Calculated properties

| compound | space group | case | functional | vacuum work function [eV] |
|---|---|---|---|---|
| NdCrB4(131) | Cmmm | - | r²SCAN | 3.7 |
| Os4AlSi3 | P4/mmm | (111) surface | r²SCAN | 5.0 |
| Hf5MoN6(131) | C2/m | - | r²SCAN | 2.3 |
| TiAl7(114) | P4/nmm | - | r²SCAN | 4.2 |
| BaCaAu4(10-12) | P6/mmm | - | r²SCAN | 3.2 |
| GdReCo(011) | Imma | - | r²SCAN | 2.9 |
| HfZr2O | Pnna | (103) surface | r²SCAN | 3.6 |
| Cs3Ag(010) | Cmcm | - | r²SCAN | 2.0 |